DFT results

PET-MAD-S 1.6 (machine-learned potential) predicts that the (11-20) surface of NbZrHf2N4 (space group No. 187) (6.2 Å thick film) has a surface energy of 2.72 J/m². r2SCAN+rVV10 gives the (100) surface of Ni12Co5Fe (space group No. 65) (10.4 Å thick film) (remark: doubtful: it includes the strain energy of another functional's geometry) a surface energy of 2.91 J/m². PBEsol predicts that the (100) surface of Ni2PdCoFe4 (space group No. 107) (9.0 Å thick film) has a surface energy of 2.60 J/m². HSE06 gives the (110) surface of MoTa2 (space group No. 139) (6.8 Å thick film) (remark: doubtful: it includes the strain energy of another functional's geometry) a surface energy of 2.91 J/m². HSE06 gives the (11-20) surface of SrCsBr3 (space group No. 161) (12.5 Å thick film) (remark: doubtful: it includes the strain energy of another functional's geometry) a surface energy of 0.20 J/m². HSE06 gives the (100) surface of GaAs (space group No. 136) (6.9 Å thick film) a surface energy of 0.43 J/m². Experimentally, GaAs (zinc-blende, F-43m) has a surface energy of 0.86 J/m² ((110) face). r2SCAN gives the (100) surface of NbCoP (space group Pnma) (12.1 Å film) a surface energy of 2.78 J/m². PET-OMAD-S (machine-learned potential) gives the (010) surface of Al2GaIn2As5 (space group No. 44) (4.1 Å thick film) a surface energy of 0.56 J/m².